DFT results

| Compound | Space group | Case | Functional | Result |
|---|---|---|---|---|
| LuOs2Ge2 | I4/mmm | - | PBEsol | lowest zone-center optical phonon frequency (negative if imaginary) 75.76 cm-1 |
| 4H-germanium | - | under +1.5% shear between [0001] and [11-20] | PBEsol | lowest zone-center optical phonon frequency (negative if imaginary) 46.81 cm-1 |
| Y3FeInS7 | P63 | - | r2SCAN | lowest zone-center optical phonon frequency (negative if imaginary) 61.43 cm-1 |
| Ca3Ni2O6 | R-3c | - | MACE-MPA-0 (machine-learned potential) | lowest zone-center optical phonon frequency (negative if imaginary) 114.5 cm-1 |
| NaCdPbSb | F-43m | - | vdW-DF3-opt2 | lowest zone-center optical phonon frequency (negative if imaginary) 60.22 cm-1 |
| Sr2UCdO6 | Fm-3m | - | PBEsol | lowest zone-center optical phonon frequency (negative if imaginary) -206.2 cm-1; relative permittivity εr (electronic contribution, averaged over directions) 4.539; static refractive index n(0) averaged over directions 2.130; refractive index difference ne − no 0.000 |
| SnZnSSe | R3m | - | PBEsol | lowest zone-center optical phonon frequency (negative if imaginary) 24.55 cm-1 |
| Cu2ZnGeSTe3 | Cm | - | MACE-MPA-0 (machine-learned potential) | lowest zone-center optical phonon frequency (negative if imaginary) 55.41 cm-1 |